single gas-phase pair of neutral Mg and K atoms, energies in the center-of-mass system, collision at zero impact parameter, lowest state found by scalar-relativistic MP2 (remark: not checked against measurements) => distance of closest approach at 1000 eV 0.4149 Å, distance of closest approach at 3000 eV 0.2513 Å
4H-SiC, Al_Si–C_i, 4H polytype, charge 0, Cs symmetry, local vibrational mode: the highest of 2, mainly a stretch of C-C by PBEsol at r2SCAN's lattice => harmonic wavenumber 1739 cm-1
C2H4 on Ni(111) by detailed balance with unit sticking on optB88-vdW//rev-vdW-DF2 (remark: the same calculation in rev-vdW-DF2 missed its lab check on binding energies) => log₁₀ of the desorption rate coefficient in s⁻¹ at 200 °C 5.9, log₁₀ of the desorption rate coefficient in s⁻¹ at 300 °C 7.8, log₁₀ of the desorption rate coefficient in s⁻¹ at 400 °C 9.0
the gas-phase dissociative electron attachment e⁻ + La(SH) → La⁻ + SH by PBE0-D3(BJ)//ωB97X-D3(BJ) (remark: not checked against measurements; an atom's spin-orbit lowering may be too small) => thermochemical reaction threshold ΔE(0 K) 3.40 eV
interstitial H in amorphous Ga2O3, 180-atom sample no. 4 by r2SCAN + transition-state theory (remark: a learned potential made the glass; the activation energy is too high, to judge by measurements) => Ea from an Arrhenius fit of the defect diffusivity over 100–400 °C, charge state +1 1.06 eV, log10 of the pre-exponential factor of the diffusion coefficient in cm²/s, q = +1, from 100 to 400 °C -2.2
WF5Cl⁺ → WF4Cl⁺ + F (gas phase) by ωB97M-V//ωB97X-D3(BJ) (remark: not checked against measurements) => D(0 K) 1.92 eV
gas-phase dissociative ionization e⁻ + HfMeCl2 → HfMeCl + Cl⁺ + 2 e⁻ by PBE0-D3(BJ)//ωB97X-D3(BJ) (remark: not checked against measurements) => thermochemical reaction threshold ΔE(0 K) 18.30 eV
SiH2(NEt2)2 adsorbed on bare Si(100), with buckled dimers (p(2×2)), non-dissociative adsorption, θ = 0.42 nm⁻² by RPBE-D3//r2SCAN+rVV10 (remark: the same calculation in r2SCAN+rVV10 missed its lab check; partly dissociated, with a bond stretched by over 18%; at best metastable, as a reacted form is lower in r2SCAN+rVV10) => ΔE_ads (negative means binding) -2.05 eV
the gas-phase reaction GeF2(OH)2 → GeF(OH)2 + F by a collision-limit estimate on PBE0-D3(BJ) (remark: not checked against measurements) => log₁₀ of the upper-bound high-pressure-limit rate coefficient in s⁻¹ at 200 °C -38.9, log₁₀ of the upper-bound high-pressure-limit rate coefficient in s⁻¹ at 300 °C -29.1, log₁₀ of the upper-bound high-pressure-limit rate coefficient in s⁻¹ at 400 °C -22.2
gaseous GeCl3(OSiH3), name: trichloro(siloxy)germane by binary-encounter-Bethe (BEB) theory on Hartree-Fock orbitals with an ωB97M-V threshold (remark: not checked against measurements) => k_ion (Maxwellian electrons, kBT = 2 eV) 2e-16 m³/s, k_ion (Maxwellian electrons, kBT = 3 eV) 2.2e-15 m³/s, k_ion (Maxwellian electrons, kBT = 5 eV) 1.8e-14 m³/s, k_ion (Maxwellian electrons, kBT = 10 eV) 1.1e-13 m³/s
amorphous oxide with a metal composition of In:Ga:Zn = 5:1:3, In atom (bonded to 4 O and 1 H; to 6 O without the defect; 1.84 Å from the defect) at interstitial H (charge -1; as H on metal; nearest metals Zn at 1.7 Å, In at 1.8 Å, Zn at 2.6 Å, Zn at 3.1 Å and Ga at 3.2 Å) by LAK on r2SCAN geometries (remark: such values missed their lab check, which had only other elements; a learned potential made the glass; usually not the lowest form at this charge) => C_Q(¹¹⁵In) 110 MHz
gaseous AlCl3(AsH3), name: (arsine)trichloroaluminium by B2GP-PLYP-D3(BJ)//ωB97X-D3(BJ) (remark: not checked against measurements) => vertical IE 10.88 eV, adiabatic EA 0.84 eV, anion vertical electron detachment energy (VEDE) 2.35 eV
SiO2 etching by aqueous HF2⁻ plus NH4⁺ (cluster Si(OH)3-OSiH3, Si-O bond broken), 3 extra explicit H2O, [preassociated etchant] = 1 M, associative mechanism by ωB97M-V/SMD//B3LYP-D4 (remark: this method missed its lab check) => electronic energy ΔE of the prereaction complex referenced to the free reactants -58.9 kJ/mol, Eel(TS1, Si-F formation) − Eel(separated reactants) -20.9 kJ/mol, electronic energy of formation of the first intermediate (adduct) from the isolated reactants -44.6 kJ/mol, Eel(TS2, H transfer) − Eel(separated reactants) -37.7 kJ/mol, electronic energy of the adduct intermediate IM2 with respect to the separated reactants -36.4 kJ/mol, electronic energy of the third saddle point (Si-O breaking) relative to the separated-reactant limit -35.8 kJ/mol
clean Rh(111), surface Rh atom (bonded to H and 9 Rh; level with the adsorbate-free surface's top heavy atom; one of 4 alike) beside reacted H2S (split into S (on Rh) and 2 × H (on Rh)), areal coverage of 1.01 per square nanometer by PBEsol ΔSCF on r2SCAN+rVV10 geometries (remark: other products may be lower) => Rh 3d5/2 BE (vs. EF, one-point calibration to experiment) 306.80 eV, Rh 3d5/2 CLS relative to the substrate component -0.41 eV
P21/m AuAl(010) with a flat, clean surface, 160 Å² surface cell, cell with β = 92° by r2SCAN + Boltzmann transport (remark: this method missed its lab check on pure metals) => 1 − p, with p the Fuchs specularity parameter (0 for specular reflection) 0.233, Δρ·d per surface, thick-film limit, averaged over current directions 4.77 μΩ cm nm, surface-scattering contribution to the resistivity–thickness product per surface, thick-film limit, current along [100] 6.91 μΩ cm nm, added resistivity times thickness per surface of a thick film (current perpendicular to [100]) 2.61 μΩ cm nm, surface diffuseness 1 − p of the unrelaxed structure (0 = fully specular) 0.227, (ρ − ρ_bulk)·d per surface of a thick film in the fully diffuse limit 20.48 μΩ cm nm
CH3CCHC on the Ni/Si-terminated NiSi(010) surface (b < a < c setting) by rev-vdW-DF2 => nearest-neighbour C_ads–Si_surf distance 1.88 Å, nearest-neighbour C_ads–Ni_surf distance 2.10 Å, maximum C-C bond length within the adsorbate 1.51 Å, intramolecular C–H bond length of the adsorbed species 1.10 Å
methylated amorphous SiO2 with 2.8 × 10¹⁴ Si-CH3/cm² and 1.4 × 10¹⁴ OH/cm² (SiOCH model), reaction Ru(chd)(CO)3 → Ru(chd)(CO)2* + CO (Ru(chd)(CO)3 = tricarbonyl(1,3-cyclohexadiene)ruthenium) at a full inhibitor layer of acetic acid (bound by AcOH + OH* → C2H3O2* + H2O; 0.7 per nm²), surface cell area 1.45 nm², p = 10 Pa by transition-state theory on ωB97M-V//r2SCAN+rVV10 (remark: not checked against measurements; one patch of a glass that a learned potential made; the slab may have a lower form; with estimated vibrations) => Ea for desorption of the gaseous product (Arrhenius, 250 °C) 0.21 eV, base-10 logarithm of the product desorption rate constant in s⁻¹ at 250 °C 12.6
amorphous Ru37Ta37N26 with one added Rh atom, relaxed from the largest voids, site-averaged by DFT (r2SCAN) (remark: not checked against measurements; a learned potential made the glass) => solution energy referenced to bulk Rh 0.77 eV
elementary step Ru(C2H5)(CO)2* + * → Ru(C2H5)(CO)* + CO* on Ru(10-11) by RPBE//rev-vdW-DF2 (remark: this method puts whole depositions too far uphill) => surface reaction energy ΔE, each adsorbate in its own cell -0.21 eV
removal of one hydrogen atom from an isolated SnH3F molecule to leave SnH2F by CCSD(T)//ωB97X-D3(BJ) (remark: not checked against measurements) => 0 K bond dissociation energy 3.21 eV
gas-phase reaction NbHCl4 → NbCl4 + H by PBE0-D3(BJ) (remark: not checked against measurements) => BDE_298 181.5 kJ/mol, ΔrS(298 K, 1 bar) 117 J/(mol K)
amorphous HfO2 film surface with an areal OH density of 6.7/nm², reaction O-H* + HfCl4 → O-HfCl3* + HCl at a full inhibitor layer of acetic acid (bound by AcOH + OH* → C2H3O2* + H2O; 6.7 per nm²), less one molecule per cell,, 1.19 nm² supercell by optB88-vdW//r2SCAN+rVV10 (remark: not checked against measurements; from a constrained structure, not a true saddle; one patch of a glass that a learned potential made) => apparent activation energy relative to the separated reactants 0.04 eV, barrier height measured from the adsorbed state 1.69 eV, change in transition-state energy on inhibition, inhibited minus uninhibited, most favourable site on each surface 1.53 eV
Br2-induced oxidation in water of the Ga–As linkage in a GaCl2(H2O)–AsH2 cluster representing GaAs, microsolvated by 3 additional H2O, c(etchant) = 1 mol/L, oxidation in multiple steps by PBE0-D3(BJ)/SMD//B3LYP-D4 (remark: this method missed its lab check; in ωB97M-V/SMD it lies below a neighboring minimum, so is no barrier from that side; includes the metal's uptake of water; the metal may hold too few waters) => G_rel (TS5, H transfer, 25 °C, zero at separated reactants) -133.4 kJ/mol
underdense amorphous InGaZnO4 of density 4.75 g/cm³, H atom (neighbours Ga at 1.62 Å (which has 3 O), In at 1.91 Å (4 O); nearest O at 2.76 and 2.76 Å) at an O vacancy holding one H (charge -1; as H on metal; the missing O was bonded to 2 In and 1 Ga; nearest metals Ga at 1.7 Å, In at 1.9 Å, Ga at 3.3 Å, Zn at 3.6 Å and In at 3.7 Å) by LAK on r2SCAN geometries (remark: such values missed their lab check, which had only other elements; a learned potential made the glass; it may ionize in a larger cell; metals trap two of the electrons, and in HSE06 such forms are almost never as stable as charge +1) => ²H quadrupole coupling C_Q (eQV_zz/h) 0.102 MHz, EFG asymmetry parameter η 0.07
P at the Rh/α-Al2O3 coincidence phase boundary, (111) plane of Rh against the Al-terminated (0001) plane of α-Al2O3, site of lowest segregation energy, one solute atom per 0.75 nm², near-coincidence match of 3:1 surface cells, in-plane rotation 30°, misfit accommodated by straining Al2O3 -2.2% and -2.2% by DFT (r2SCAN) (remark: an idealized interface, with no sites tried inside the Al2O3; the host has moments that may be an artifact) => nearest Rh neighbor distance of the P solute 2.33 Å, nearest O neighbor distance of the P solute 2.87 Å, nearest Al neighbor distance of the P solute 2.88 Å, Bader partial charge of the P impurity atom -0.05 e, Voronoi cell volume of the P solute 13.0 Å^3
amorphous oxide with a metal composition of In:Ga:Zn = 3:1:1, O atom (bonded to 2 In and 1 Ga; 3.70 Å from the defect) at interstitial H (charge -1; as a hydroxyl; nearest metals In at 2.7 Å, In at 2.7 Å, In at 2.9 Å, In at 3.0 Å and Ga at 3.0 Å) by DFT (r2SCAN) (remark: not checked against measurements; a learned potential made the glass; metals trap two of the electrons, and in HSE06 such forms are almost never as stable as charge +1; without the cell's charged background, about 0.2 eV higher per unit of positive charge; with the core hole its sign may differ) => ΔEB(O 1s, initial state) with respect to the pristine-film O average 0.31 eV, O 1s BE shift (initial state only, same atom, defective minus pristine) 0.08 eV
single gas-phase pair of neutral Tc and Ru atoms, lowest potential curve found, separated-atom asymptote set to zero by scalar-relativistic CCSD(T) (remark: not checked against measurements; less sure, as one determinant describes the pair poorly) => interatomic potential at 1.8 Å -1.774 eV, interatomic potential at 2 Å -2.542 eV
polar orthorhombic Hf0.5Zr0.5O2 containing Ge on 3.12% of cation sites and uncompensated V_O on 3.12% of O sites, fully relaxed, one Zr16Hf15GeO62 SQS, uniform shift-across (SA) switching path through Pbcm, O passing through the cation planes by r2SCAN+rVV10 => average anion displacement relative to the cations 0.692 Å, effective anion charge averaged over the switching path -2.08 e
bare RuAl(110), Cl atom (bonded to Ti, and to Ru of the surface; one of 4 alike) of intact adsorbed TiCl4, coverage 1.00 per nm² by PBEsol ΔSCF on r2SCAN+rVV10 geometries (remark: its lab check passed, but had no case like this; partly dissociated, with a bond stretched by over 18%; at best metastable, as a reacted form is lower) => Cl 2p3/2 BE (vs. EF, one-point calibration to experiment) 198.58 eV
the reactant complex of the gas-phase reaction Hf(CH3O)(MeCp)2(CH3) + Si(OH)(NH2)3 → Hf(OSi(NH2)3)(CH3O)(MeCp)2 + CH4, singlet; second reactant: a molecular model of a silanol on nitride; surface modeled: silicon nitride by r2SCAN-D4//ωB97X-D3(BJ) (remark: not checked against measurements) => relative enthalpy at 298 K (vs. separated reactants) -39.4 kJ/mol
single gas-phase pair of neutral Al and Rh atoms, lowest potential curve found, separated-atom asymptote set to zero by scalar-relativistic MP2 (remark: not checked against measurements) => interatomic potential at 0.5 Å 1110.4 eV, interatomic potential at 0.6 Å 630.7 eV, interatomic potential at 0.7 Å 381.1 eV, interatomic potential at 0.8 Å 238.6 eV, interatomic potential at 0.9 Å 150.6 eV, interatomic potential at 1 Å 93.79 eV
bulk ZnO (P63mc) in which silicon occupies 6.25% of the zinc positions (impurity density 2.6×10²¹ cm⁻³), neutral dopants arranged periodically, fixed undoped r2SCAN cell, without spin-orbit interaction by DFT (r2SCAN) (remark: not checked against measurements) => root-mean-square matrix element for electron scattering by dopants, multiplied by the cell volume, at wavevector transfer 0.60 Å⁻¹ and 1.05 eV from the band edge 50 eV Å³